Calculated properties

Q: What does hybrid DFT (HSE06) give for hydrogen in an interstitial position adjacent to a gallium vacancy (H_i–V_Ga) in wurtzite GaN in P63mc (0 charge state, spin-1, near-Cs symmetry)?
A: The summed spin population Σρ(Ga) is -0.03 electrons, the summed spin population Σρ(H) is 0.01 electrons and the summed spin population Σρ(N) is 2.02 electrons.